In2MnCdF6 (Fm-3m) (on the lattice of In2MnZnF6) was studied in r²SCAN, where its lowest optical phonon frequency at Γ (imaginary shown as negative) equals -97.20 1/cm.

Sb2SSeTe (P2_1/m) (+1% biaxial strain parallel to (010)) was studied in rVV10 (remark: without LO-TO splitting), where its highest optical phonon frequency at Γ equals 241 1/cm.

ordered Mg0.5Cd0.5O (I-42d) was studied in r2SCAN50, where its theoretical Eg^dir equals 5.742 eV.

Within optB88-vdW, AuKSeS (Pmc2_1) is found to have a mean atomic volume of 26.0 Å^3/atom.